DFT results

Calculations on ScCd3(0001) surface (#194) (film 7.4 angstroms in thickness) with SevenNet-0 (machine-learned potential) yield an E_surf of 0.67 J/m2.
With r²SCAN, we obtain for FeCo5 (P-6m2) a magnetic moment of 1.90 μ_B/atom.
Calculations on a lead-for-indium substitution (site 2 of 3) in In3Ga4P7 (#1) (on 1 of 6 sublattice sites) with PET-OMat-S (machine-learned potential) yield a ΔE_sub of 1.36 eV.
With GGA-PBEsol, we obtain for O3-LiMoO2(11-20) surface (film 6.9 angstroms in thickness) an E_surf of 1.87 J/m2.
With PET-MAD-S 1.6 (machine-learned potential), we obtain for an indium-for-germanium substitution in ordered Ge0.25Si0.75 (#115) (on 1 of 8 sublattice sites) a ΔE_sub of 1.03 eV.
Calculations on a neutral oxygen vacancy (next to 4 Zn) in MgZn2O3 (#157) (relative to the pure elements, supercell of 36 atoms) with GGA-PBEsol yield a defect formation energy of 3.88 eV.
Calculations on the (111) facet of cuprite (red copper oxide) (film 4.9 angstroms in thickness) with vdW-DF-cx (remark: doubtful: it includes the strain energy of another functional's geometry) yield an E_surf of 1.04 J/m2.
With rev-vdW-DF2, we obtain for a neutral Te-on-Nb antisite in NbWTe4 (P-6m2) (24-atom cell, from the pure elements) a defect formation energy of 2.89 eV.
With r²SCAN, we obtain for the (100) facet of SnSb (tin antimonide) (#119) (film 11.9 angstroms in thickness) a workfunction of 4.28 eV.
With GGA-PBEsol, we obtain for rock-salt scandium(III) nitride(001) surface (#225) (film 11.3 angstroms in thickness) (remark: doubtful: it includes the strain energy of another functional's geometry) an E_surf of 1.38 J/m2.
With PBE+D3, we obtain for ordered Ge0.5Si0.5O2 (#113) a computed smallest valence-to-conduction band gap at the same k-point of 2.686 eV.
With DFT-LDA, we obtain for N substituting for O in a sheet of CdH2O2 (1 in 14) (remark: doubtful) a net spin magnetic moment per cell of 1 μ_B.
Calculations on a sheet of PtSeTe (P3m1) (4 layers) with r2SCAN+D3(BJ)-ATM (remark: doubtful) yield a workfunction of 4.19 eV.
Calculations on a neutral tin self-interstitial in Ag9In2Sn (#10) (24-site supercell) with GGA-PBEsol yield a maximum atomic displacement in the host lattice of 1.414 Å.
With GGA-PBEsol, we obtain for B substituting for Ge (site 2 of 2) in SnGe2SiO8 (Imm2) (16.7% B) a lattice parameter along the a axis of 6.230 Å, a b lattice parameter of 6.337 Å, a c-axis lattice parameter of 5.931 Å, a ⟨d⟩ from the doped site to its 6 NNs of 1.909 Å and a relative change in mean atomic volume of 0.439 %.
Calculations on the (11-20) surface of α-NaFeO2-type SrHfN2 (R-3m) (4.9 Å film) with PW91 yield an electron affinity (EA) of 1.91 eV.
Calculations on the (11-20) surface of AgIn (P-6m2) (11.1 Å film) with vdW-DF-cx (remark: doubtful: it includes the strain energy of another functional's geometry) yield an E_surf of 0.76 J/m2.
Calculations on W6Mo(110) surface (#12) (film 13.0 angstroms in thickness) with r²SCAN yield an average DOS within approximately ±0.2 eV of the Fermi level of 0.609 states/eV per atom.
In experiments on MgO (Fm-3m), the mean surface energy is 1 J/m² (298 K). With vdW-DF-C09, we obtain for the (11-20) surface of wurtzite MgO (P63mc) (5.0 Å film) (remark: doubtful: it includes the strain energy of another functional's geometry) an E_surf of 1.72 J/m2.
Calculations on a sheet of ordered PbSe0.5S0.5 with HSE06@PBE yield an electron affinity (EA) of 2.80 eV.
Calculations on Pt3PdSi4 (#6) with GGA-PBE yield a lattice parameter along the a axis of 5.647 Å, a b lattice parameter of 3.593 Å and a c-axis lattice parameter of 6.031 Å.
Calculations on TiPtGe2 (Pmn21) with PET-MAD-S 1.6 (machine-learned potential) yield an isotropic shear modulus μ (Hill approximation) of 53.31 GPa, a Young's modulus (Voigt–Reuss–Hill average) of 139.6 GPa, a ν_H of 0.309, a longitudinal wave speed c_L in a polycrystal of 4.474 km s⁻¹, a v_t (polycrystal) of 2.352 km s⁻¹ and a Debye temperature Θ_D from the average sound velocity of 306.2 K.
With GGA-PBEsol, we obtain for ZrTaC2 (#166) a cell volume per atom of 11.8 A^3/atom.
Experiment gives Mo (bcc, Im-3m) a vacancy formation energy of 3.2 eV (monovacancy, quenching). With MACE-MPA-0 (machine-learned potential), we obtain for a neutral single vacancy in body-centered cubic molybdenum (relative to the pure elements, supercell of 32 atoms) a defect formation energy of 2.95 eV.
Calculations on the (100) surface of YNbO4 (P21) (5.2 Å film) with r²SCAN (remark: doubtful: it includes the strain energy of another functional's geometry) yield an E_surf of 1.02 J/m2.
With DFT-LDA, we obtain for a sheet of In3Ga3Se4Te2 (Cm) (2 layers) (remark: doubtful) an electron affinity (EA) of 4.59 eV.
With SevenNet-l3i5+D3(BJ) (machine-learned potential), we obtain for Zn substituting for Al in InAlO3 (R32) (1 in 8) a ΔE_sub of 4.83 eV.
With GGA-PBE, we obtain for a neutral Hg vacancy in Hg2ZnTe3 (C2) (under -2% of biaxial strain in the (100) plane (on the ordered crystal's own axes), 24-atom cell, from the pure elements) (remark: doubtful: it includes the strain energy of another functional's geometry) a defect formation energy of 0.79 eV.
With DFT-LDA, we obtain for a sheet of GaSbTe3 (#160) (1 layer thick) (remark: doubtful) an average DOS within approximately ±0.2 eV of the Fermi level of 0.278 states/eV per atom.
Calculations on LiSbTe2 (#164) with GGA-PBEsol yield a lattice parameter along the a axis of 4.265 Å and a c-axis lattice parameter of 6.969 Å.
With GGA-PBE, we obtain for ordered Mg0.5Cd0.5S(11-20) surface (#156) (film 6.1 angstroms in thickness) an E_vac − E_VBM of 6.27 eV.
With revPBE, we obtain for CaSO3 (calcium sulphite) (#62) a computed VBM–CBM gap of 4.40 eV.